compound	theory	remark	thermodynamic threshold energy at 0 K [eV]
gas-phase ion-pair formation e⁻ + BMe2(OtBu) → BMe(OtBu)⁺ + CH3⁻ + e⁻	B2GP-PLYP-D3(BJ)//ωB97X-D3(BJ)	not checked against measurements	9.37
dissociative attachment process e + TeF5 → F + TeF4⁻ in the gas phase	CCSD(T)//ωB97X-D3(BJ)	not checked against measurements	-0.13